First-principles data

With DFT (r2SCAN), we obtain for cubic CsKZrF6 (space group F-43m) an E_form of -3.7 eV atom⁻¹.
With DFT (r2SCAN), we obtain for Li2MnO2 (space group P-3m1) a calculated density of 3.69 g/cm3, an energy relative to the most stable decomposition products of 39 meV per atom and a crystal binding energy relative to isolated atoms of 4.34 eV atom⁻¹.